{"formula": "gas-phase protolysis RhCp(CO)2 + HCl → RhCl(CO)2 + CpH", "xc": "CCSD(T)//ωB97X-D3(BJ)", "remark": "the same calculation in ωB97M-V missed its lab check on transition metals' reaction enthalpies", "reaction enthalpy at 298 K [kJ/mol]": 114.3}
{"formula": "gas-phase reaction SiH2Me2 + HF → SiH2MeF + CH4", "xc": "ωB97M-V//PBE0-D3(BJ)", "reaction enthalpy at 298 K [kJ/mol]": -137.6, "Gibbs energy of reaction at 298 K and 1 bar [kJ/mol]": -138, "Gibbs energy of reaction at 500 K and 1 bar [kJ/mol]": -138, "Gibbs energy of reaction at 700 K and 1 bar [kJ/mol]": -137}
{"formula": "gas-phase reaction CHCCHCCF2 → CHCCCCF2 + H", "xc": "ωB97M(2)//PBE0-D3(BJ)", "reaction enthalpy at 298 K [kJ/mol]": 344.5}
{"formula": "WCl5 + Si2H6 → W(SiH3)Cl4 + SiH3Cl (silylation, gas phase)", "xc": "CCSD(T)//ωB97X-D3(BJ)", "remark": "not checked against measurements; strong spin-orbit coupling is left out", "reaction enthalpy at 298 K [kJ/mol]": -19.0}